Simulation summary

| Crystal | Theory | Remark | Reaction enthalpy at 298 K [kJ/mol] |
|---|---|---|---|
| gas-phase reaction CH2CHCCH → CH2CCCH + H | r2SCAN-D4//PBE0-D3(BJ) | - | 378.8 |
| the gas-phase reaction Hf(OiPr)4 → Hf(OH)(OiPr)3 + propene | r2SCAN-D4//PBE0-D3(BJ) | not checked against measurements | 71.7 |
| the gas-phase reaction AlMe2(NHiPr) → AlMe2(NH2) + propene | ωB97M(2)//PBE0-D3(BJ) | not checked against measurements | 64.9 |
| gas-phase reaction ScBr3 + H2O → ScBr2(OH) + HBr | ωB97M(2)//PBE0-D3(BJ) | not checked against measurements | 25.2 |